Simulation summary

## TaWCN in Pmm2
PBEsol results
formation energy per atom: -0.77 eV atom⁻¹